- K2CaC2O6 in R-3m, -1% isotropic strain within the (0001) plane: SCAN (remark: doubtful) hole effective mass (harmonic mean over directions) 2.200 m0
- In3GaN4 in Pm, +3% axial strain in the [010] direction: r²SCAN maximum distance from Ga to its first-shell neighbors 2.062 Å, average Poisson strain -0.896 %
- HfSiC2 in P6_3mc: HSE06 calculated Eg^dir 1.817 eV
- FeB-type YNi in Pnma, +1.6% biaxial strain in the (001) plane: PBE DOS near EF (about ±0.2 eV) 0.747 states/eV per atom